With WC, we obtain for a (101̄1) surface slab of platinum boride Pt₂B (~10 Å thick, outermost Pt replaced by Au) a workfunction of 5.12 eV.
With PBEsol+DMFT, we obtain for MnFe2Si (space group Fm-3m) a long-time d-shell moment in the paramagnet (maximum over sites) of 2.698 μB and a highest instantaneous on-site magnetic moment of the d electrons of 3.037 μB.
With HSE06, we obtain for monoclinic Sc₄CN (space group P2/m, #10) a DOS near EF (about ±0.4 eV) of 0.544 states/eV per atom.
With DD-RSH-CAM, we obtain for trigonal In₃Se₂S (space group P3m1, #156) a theoretical maximum gap around the Fermi energy of 1.467 eV and a theoretical E_gap (HOMO-LUMO) of 1.467 eV.
With PBEsol, we obtain for trigonal Ni-Au-Ag-Sn compound Ni₆AuAg₃Sn₂ (space group P3m1, #156) a volume of 15.5 A^3/atom.
With rVV10, we obtain for SnGeSSe3 (space group P3m1) (remark: doubtful: it relaxed to a cell whose proportions differ from the given one's by over 8%) a B0 of 36 GPa.
With SevenNet-l3i5 (machine-learned potential), we obtain for a (110) slab of tetragonal Fe-Co-Pt-Ni compound Fe₃Co₃Pt₂Ni₂ (space group P4mm, #99) (slab thickness = 3.9 Å) a surface energy of 1.73 J m-2.
Calculations on the (010) surface of TaNbN (space group P21/m) (6.2 Å film) with r²SCAN yield a DOS near EF (about ±0.2 eV) of 0.707 states/eV per atom.
Calculations on the point defect Au_Rh (next to 3 Ge and 8 Zn) in hexagonal ordered RhZn₂Ge₀.₅Si₀.₅ (space group P6̄m2, #187) (1/8 substitution) with BLYP yield a DOS near EF (about ±0.4 eV) of 0.192 states/eV per atom.
With r²SCAN, we obtain for the point defect Ni_Pd in tetragonal Pd-Al compound PdAl₅ (space group I4/mcm, #140) (1/8 substitution) a DOS near EF (about ±0.4 eV) of 0.253 states/eV per atom.
With r2SCAN+rVV10+SOC, we obtain for the neutral point defect Hᵢ in cubic barium titanium niobium oxide Ba₂TiNbO₆ (space group Fm3̄m, #225) (30 atoms per supercell) a DOS near EF (about ±0.4 eV) of 0.252 states/eV per atom.
Calculations on a (001) slab of tetragonal vanadium molybdenum oxide V₂MoO₆ (space group P4₂/mnm, #136) (slab thickness = 8.2 Å) with WC (remark: doubtful: it includes the strain energy of another functional's geometry) yield a surface energy of 1.38 J m-2.
Calculations on the point defect W_Ba in trigonal BaSi₂ (space group P3̄m1, #164) (1/9 substitution) with r²SCAN yield an average distance from the impurity site to the 6 nearest atoms of 2.692 angstrom and a volume change per atom of -2.572 %.
Calculations on the point defect Zr_Te (6-fold site) in rhombohedral Te₄O₉ (space group R3̄, #148) (1/8 substitution) with HSE06 yield a theoretical maximum gap around the Fermi energy of 2.865 eV, a theoretical E_gap (HOMO-LUMO) of 0.000 eV, a total spin moment ms of the cell of 2 μB and a maximum local spin moment of 0.148 μB.
With LDA, we obtain for a (110) slab of orthorhombic tungsten titanium oxide WTiO₄ (space group Pmc2₁, #26) (slab thickness = 3.6 Å) a theoretical energy gap of 0.18 eV.
Calculations on the point defect S_P (site 2 of 3) in orthorhombic In₇P₃As₃Sb (space group Imm2, #44) (1/6 substitution) with r²SCAN yield a ΔE_sub of 0.10 eV.
Calculations on a (100) slab of monoclinic Ga-Al compound Ga₅Al₇ (space group C2/m, #12) (slab thickness = 13.1 Å) with PBEsol yield a surface energy of 0.77 J m-2.
With HSE06, we obtain for the neutral point defect V_Ca (site 2 of 2) in tetragonal Ca-Pd-Al compound Ca₃Pd₄Al₄ (space group I4̄2m, #121) (pure-element reservoirs, 33-atom supercell) (remark: doubtful: it includes the strain energy of another functional's geometry) a formation energy E_f of 2.69 eV.
With HSE06, we obtain for the point defect Mg_Te (4-fold site) in tetragonal gallium telluride Ga₂Te₅ (space group I4/m, #87) (1/40 substitution) a unit cell dimension a of 8.129 angstrom, a c-axis length of 6.912 angstrom, an average distance from the impurity site to the 4 nearest atoms of 2.925 angstrom and a volume change per atom of 0.165 %.
Calculations on the point defect Au_Rh (next to 8 Mg and 4 Rh) in tetragonal Mg-W-Rh compound Mg₂WRh₃ (space group P4/mmm, #123) (1/12 substitution) with PBEsol yield a DOS near EF (about ±0.4 eV) of 0.591 states/eV per atom.
Calculations on the point defect Mn_Fe (site 1 of 2) in tetragonal Ta-Fe-Pt compound TaFe₂Pt (space group I4̄m2, #119) (1/18 substitution) with PBEsol yield a unit cell dimension a of 3.724 angstrom, a c-axis length of 7.797 angstrom, an average distance from the impurity site to the 12 nearest atoms of 2.686 angstrom and a volume change per atom of 0.223 %.
Calculations on a (001) slab of orthorhombic lanthanum rhodium germanide LaRhGe₂ (space group Cmcm, #63) (slab thickness = 4.3 Å) with HISS (remark: doubtful: it includes the strain energy of another functional's geometry) yield a surface energy of 1.30 J m-2.
Calculations on a (100) slab of orthorhombic Ag-Cu-Al compound AgCu₂Al (space group Pmmn, #59) (slab thickness = 12.9 Å) with HSE06 yield a workfunction of 4.77 eV.
With PBEsol, we obtain for trigonal calcium copper sulfide CaCu₂S₂ (space group P3̄m1, #164) a volume of 16.5 A^3/atom.
Calculations on the (110) surface of Y4ScAg5 (space group P4/mmm) (7.4 Å film) with PET-OMAD-S (machine-learned potential) yield a surface energy of 1.00 J m-2.
With r²SCAN, we obtain for tetragonal barium lanthanum titanium oxide BaLaTi₂O₆ (space group P4/mmm, #123) a volume of 12.5 A^3/atom.
With HSE12s, we obtain for a (112̄0) surface slab of Ba-La compound BaLa₃ (~11 Å thick, outermost Ba replaced by Eu) a theoretical energy gap of 0.00 eV.
With PBEsol+U, we obtain for the point defect Mo_Ru in hexagonal barium zirconium ruthenium oxide Ba₃ZrRu₂O₉ (space group P6₃/mmc, #194) (1/4 substitution) (remark: doubtful: a missing or small moment may come from starting with too little spin, or none) a total spin moment ms of the cell of 0.010 μB and a maximum local spin moment of 0.006 μB.
Calculations on tetragonal niobium silicide Nb₂Si (space group I4/mcm, #140) with r²SCAN yield a mass per unit volume of 7.278 g/cm³, an average nearest-neighbour interatomic distance of 2.613 angstrom, a unit cell dimension a of 6.181 angstrom, a c-axis length of 5.110 angstrom and an average nearest-neighbor distance around Nb (CN = 15) of 3.032 angstrom.
Calculations on the point defect Ti_Nb in hexagonal niobium sulfide Nb₃S₄ (space group P6₃/m, #176) (1/12 substitution) with r²SCAN yield a DOS near EF (about ±0.4 eV) of 0.375 states/eV per atom.
Calculations on the (010) surface of Sr5CaO6 (space group C2/m) (10.8 Å film) with HSE12 yield a theoretical Eg^dir of 3.154 eV.
With PBEsol, we obtain for the neutral point defect Fᵢ in orthorhombic ordered Sn₀.₃₇₅Si₀.₆₂₅ (space group Pmm2, #25) (Si-rich limit, 32-atom supercell) a formation energy E_f of -2.21 eV.